Be(0001) on top of rutile-type MgF2(100) was studied in r2SCAN+rVV10, where its interface distance d_int equals 2.99 Å.